Simulation summary

r2SCAN with HSE06 band edges predicts that an Ir dopant on a B site in c-BN has a zero-phonon line energy E_ZPL for capture of a hole by the defect with charge 0 of 2.98 eV, a structural relaxation energy after a defect of charge 0 captures a hole of 0.46 eV, an average vibrational quantum for hole capture by a center of charge 0 of 118 meV, a S (Huang–Rhys, lower bound) for h⁺ capture at q = 0 of 3.9, a classical hole capture barrier (q = 0) of 3.47 eV and a FWHM at 300 K of the luminescence from hole capture by a centre of charge 0 of 0.55 eV.
harmonic transition-state theory on RPBE//rev-vdW-DF2 predicts that the bond-breaking step RhCl(CO)₂* → Rh(CO)₂* + chlorine adatom on rhodium (111) with a preadsorbed CH₃ density of 6.0 nm⁻² (surface cell area 1.01 nm²) (remark: the layer rearranges into a higher form than its reference, and a lower one may exist; the search may have missed a lower arrangement of the layer; any barrier to entering the layer is left out; may be too fast, as any rise to the separated fragments isn't counted) has a log10 of the probability of reaction per impinging gas molecule at 300 °C, provided the layer does not block it of -0.2.
r2SCAN molecular dynamics predicts that a recoiling Si atom in SiGe (space group F-43m) (bonded to 4 Ge, 144-atom cell at 0 K, kicked along [-1 0.15 0.55], 46° from pointing at a bonded neighbour, on a line that passes 1.1 Å from the Ge atom 4.5 Å ahead) (remark: not checked against measurements; may depend on the cell's size, as an interstitial ended nearer an image of its vacancy; the damage lies in a narrow window, as a stronger kick left none; from the kinematics of one head-on collision with a free atom) has a minimum incident Xe ion energy to transfer the threshold displacement energy (any surviving defect) of 48.9 eV and a minimum electron kinetic energy to reach the recoil threshold for any residual lattice damage of 284 keV.
RPBE//r2SCAN+rVV10 gives initially clean monoclinic WO₃(001) with 0.9 O per nm² each replaced by 2 Cl (1.08 nm² surface cell) a vacuum level shift relative to the unmodified surface, referenced to the electrostatic potential deep in the slab of 0.30 eV.